At the v2-sregTM level, trigonal PbHg2ZnTe4 (P3m1) shows a conduction-band effective mass of 0.08 m_0.

According to PET-OMat-S (machine-learned potential), ScAlNAs (R3m) (remark: without LO-TO splitting) has a maximum zone-center phonon frequency (no LO-TO splitting) of 630 1/cm.